We ran r2SCAN+SOC on holes in Ag2CdSiSeS3 (Cm) (remark: The undoped crystal's own electrons and holes change the coefficient by 10 μV/K or more up to 10¹⁸ per cm³ at 900 K, and the second set's often at heavier doping and lower temperature too. Those values hang on the gap, and on giving electrons and holes the same relaxation time. r2SCAN usually makes a gap too narrow. HSE06 gives these bands a gap of 1.85 eV) and found that its Seebeck coefficient at 600 K (doping 1e+18 per cm³) is 671 μV/K, its Seebeck coefficient at 600 K (doping 1e+19 per cm³) is 472 μV/K, its Seebeck coefficient at 600 K (doping 1e+20 per cm³) is 276 μV/K and its Seebeck coefficient at 600 K (doping 1e+21 per cm³) is 108 μV/K.